DFT results

monoclinic F11 Mn6 O1 [C2] / r2SCAN+U / 1D u_rms(Mn) at 0 K: 0.045 Å / 1D u_rms(O) at 0 K: 0.066 Å / 1D u_rms(F) at 0 K: 0.067 Å
monoclinic Ba1 S2 Sn1 [Pm] / r2SCAN+rVV10 / 1D u_rms(Ba) at 0 K: 0.040 Å / 1D u_rms(Sn) at 0 K: 0.043 Å / 1D u_rms(S) at 0 K: 0.057 Å